First-principles data

At the r2SCAN on r2SCAN+rVV10 geometries level, a C atom (in C6H18N3Ta; bonded to 3 H and N; one of 6 alike) of the adsorbed product of the step O-Ta(NMe2)4* + H → O-Ta(NMe2)3* + HNMe2 (earlier: Ta(NMe2)5 binds at O-H and loses NMe2 as HNMe2) on α-cristobalite SiO2(101) surface with 4.9 single silanol groups per nm² (adsorbate coverage of 0.61 per nm²) (remark: the product may have lower forms) shows an atoms-in-molecules (AIM) charge on C in the ground state of 0.41 e, a net Bader charge of the core-ionized carbon atom, core-hole charge included of -0.75 e, an increase in the adsorbate's Bader electron population with the core hole (an overestimate of the charge transfer) of 0.09 and an initial-state ΔBE(C 1s) range across like atoms (max − min) of 0.21 eV.